{"formula": "tetragonal ZrPdAs₂", "sg": "P4/nmm", "case": "(1 0 0)-oriented surface, 3.9 Å thick", "xc": "r2SCAN+D3(BJ)", "surface energy σ [J/m2]": 1.36}
{"formula": "rhombohedral AgNiF₂", "sg": "R-3m", "case": "(11-20)-oriented surface, 7.3 Å thick", "xc": "SevenNet-l3i5 (machine-learned potential)", "surface energy σ [J/m2]": 0.66}
{"formula": "monoclinic Au₆Pd₂Hf", "sg": "C2/m", "case": "(1 0 0)-oriented surface, 11.7 Å thick", "xc": "DFT-HSE06", "remark": "doubtful: it includes the strain energy of another functional's geometry", "surface energy σ [J/m2]": 1.01}
{"formula": "Ni5Ga2Si", "sg": "I4/mmm", "case": "(100) surface, 3.6 Å film", "xc": "DFT-HSE06", "remark": "doubtful: it includes the strain energy of another functional's geometry", "surface energy σ [J/m2]": 1.63}
{"formula": "rutile MoO₂", "case": "(1 1 0)-oriented surface, 6.5 Å thick", "xc": "DFT-r2SCAN", "surface energy σ [J/m2]": 1.17}
{"formula": "rhombohedral AlZn₄", "sg": "R-3m", "case": "(10-11)-oriented surface, 9.6 Å thick", "xc": "MACE-MPA-0 (machine-learned potential)", "surface energy σ [J/m2]": 0.68}
{"formula": "Ca3Ag2Zn", "sg": "Cmmm", "case": "(100) surface, 12.8 Å film", "xc": "DFT (LDA)", "remark": "doubtful: it includes the strain energy of another functional's geometry", "surface energy σ [J/m2]": 0.75}
{"formula": "tetragonal AuNiBaP", "sg": "P4/nmm", "case": "(1 0 1)-oriented surface, 11.0 Å thick", "xc": "DFT-r2SCAN", "surface energy σ [J/m2]": 0.71}